First-principles data

Cu (copper) [Fm-3m, cubic], stretched along [211], otherwise unconstrained
functional: r²SCAN
remark: not checked against measurements; approximate; only a few wavevectors were tested
Cauchy stress at the first lattice instability (elastic type): 10.5 GPa
nominal tensile strain at the onset of instability: 8.1 %